An In atom (neighbours O at 2.00, 2.07, 2.08, 2.21 and 2.22 Å; nearest metal Ga at 2.96 Å; 4.88 Å from the defect) at an O vacancy (charge +1; the missing O was bonded to 2 In and 1 Ga; nearest metals Ga at 1.9 Å, In at 2.0 Å, In at 2.5 Å, Ga at 3.3 Å and In at 3.7 Å) in a-InGaZnO4 at a low density of 4.75 g/cm³ was studied in LAK on r²SCAN geometries (remark: a learned potential made the glass; this form is never the stable one in HSE06), where its s-channel spin population in the atom's projector augmented-wave sphere equals 0.001 electrons, its p component of the local spin magnetization in the PAW sphere equals 0.002 electrons and its l = 2 spin population in the atom's PAW augmentation sphere equals 0.001 electrons.